First-principles data

| Formula | Space group | Case | Functional | Remark | Result |
|---|---|---|---|---|---|
| LiSr4B3N6 | Im-3m | - | DFT (r2SCAN) | without LO-TO splitting | highest Γ-point phonon frequency 1700 cm-1 |
| CdHg6Se5Te2 | R3m | - | DFT (PBEsol) | - | formation energy per atom -0.22 eV/atom |
| TiGe2 | I4/mmm | - | DFT (LDA) | - | density of states N(E) averaged over approximately EF ± 0.2 eV 0.904 states/eV per atom; average vF 4.255 10⁵ m/s |
| InNiF6 | R-3 | +3% uniaxial strain along [0001], other dimensions held | N12 | - | density of states N(E) averaged over approximately EF ± 0.2 eV 0.498 states/eV per atom; spin polarisation near the Fermi level 100 %; maximum site-projected spin moment 0.795 Bohr magnetons |
| Au2CdSiTe4 | I-42m | - | PET-OMAD-S (machine-learned potential) | - | Voigt–Reuss–Hill shear modulus 15.96 GPa; aggregate Young's modulus Y (VRH) 43.62 GPa; C11 68.62 GPa; C12 49.40 GPa; C13 47.72 GPa; C33 65.30 GPa |
| NbTa2W3 | P-3m1 | - | PET-OMat-S (machine-learned potential) | - | K0 235 GPa |
| RhCu2 | P-62m | - | DFT (PBEsol) | - | lowest zone-center optical phonon frequency (negative if imaginary) -40.90 cm-1 |
| Zn2Hg3STe4 | Cm | - | MACE-MPA-0 (machine-learned potential) | - | Voigt–Reuss–Hill shear modulus 16.12 GPa; aggregate Young's modulus Y (VRH) 42.42 GPa; highest Γ-point phonon frequency of the simulation cell 249.9 cm-1; ν_VRH 0.316; polycrystalline P-wave velocity 2.998 km/s; S-wave velocity of the polycrystalline material 1.556 km/s |
| Cu3Si | Pmm2 | - | DFT (PBEsol) | - | density of states N(E) averaged over approximately EF ± 0.2 eV 0.261 states/eV per atom; average vF 8.941 10⁵ m/s |
| Li2Mg2TlGaO6 | C2 | -0.75% biaxial strain parallel to (001) | DFT (PBEsol) | - | lowest zone-center optical phonon frequency (negative if imaginary) 125.8 cm-1; mean clamped-ion dielectric constant 4.439; n_avg (long-wavelength limit, mean over directions) 2.107 |
| LaAg2SnGe | I4mm | - | DFT (LDA) | - | atomic volume 21.5 Å^3/atom |
| KBaSF | P4/nmm | - | PET-MAD-S 1.6 (machine-learned potential) | without LO-TO splitting | highest Γ-point phonon frequency 302 cm-1 |
| Sc3Ag2Zn | P4/mmm | in the unit cell of Sc3Ni2Zn | vdW-DF-cx | - | calculated band gap 0.00 eV |
| HfN2O6F2 | P-3m1 | - | SevenNet-l3i5+D3(BJ) (machine-learned potential) | doubtful: it relaxed to a cell whose proportions differ from the given one's by over 8% | atomic volume 11.4 Å^3/atom |
| Ag7TaO6 | R3 | - | r2SCAN+D3(BJ) | - | calculated direct band gap 0.931 eV |
| epsilon-Co3N | - | -2.25% biaxial strain parallel to (11-20) | DFT (r2SCAN) | doubtful | E_strain 11.52 meV per atom; average in-plane stress (σxx + σyy)/2 (tensile > 0) -8.727 GPa |
| TiBiS2 | P-6m2 | +3.6% shear strain between [11-20] and [0001] | hybrid DFT (HSE06) | - | density of states N(E) averaged over approximately EF ± 0.2 eV 0.150 states/eV per atom; spin polarisation near the Fermi level 10.04 %; maximum site-projected spin moment 0.700 Bohr magnetons; E_strain 0.753 meV per atom; shear stress 0.317 GPa |
| ZrTi3C4 | Cmmm | - | DFT (LDA) | - | calculated band gap 0.00 eV |
| InGaAsP | Cc | - | DFT (LDA) | - | InGaP2–InGaAs2 mixing energy (I-42d endmembers as reference) 2.572 meV per atom |
| CrSn2 | I4/mmm | - | DFT (r2SCAN) | without LO-TO splitting | highest Γ-point phonon frequency 223 cm-1 |
| NiAgCu3 | Imm2 | -3% biaxial strain in the (001) plane | DFT (r2SCAN) | - | density of states N(E) averaged over approximately EF ± 0.2 eV 0.440 states/eV per atom |
| AlSnO3 | P-31m | - | DFT (r2SCAN) | - | directional harmonic mean hole mass ⟨1/mh*⟩⁻¹ 0.537 m₀ |
| GaAsS4 | I-4 | - | TM | - | CBM effective mass 0.67 m₀ |
| MoN | P63/mmc | at 3 gigapascals | DFT (r2SCAN) | - | density of states N(E) averaged over approximately EF ± 0.2 eV 0.357 states/eV per atom |